Simulation summary

orthorhombic Li-Y compound Li5Y3 (No. 38)
functional: HSE03
remark: doubtful
theoretical energy gap: 0.00 eV

Mn4AlSnC2 (P-6m2), (11-20) surface, 5.9 Å film
functional: DFT-HSE06
remark: not the ground state
density of states within about 0.2 eV of the Fermi energy: 0.293 states/eV per atom
electron spin polarization in an energy window around E_F: -10.49 %
largest atomic spin magnetic moment: 3.269 μB

monoclinic vanadium tin tantalum selenide (VSn2TaSe8) (No. 10)
functional: PBEsol+DMFT
largest long-lived d-shell local moment in the paramagnetic state: 1.389 μB
maximum short-time (τ = 0) d-shell moment: 2.151 μB
quasiparticle mass renormalisation: 1.904

orthorhombic Ca-Ga-Sn compound CaGa2Sn (No. 62)
functional: DFT-HSE06
remark: doubtful: it includes the strain energy of another functional's geometry
ΔE_f: -0.35 eV per atom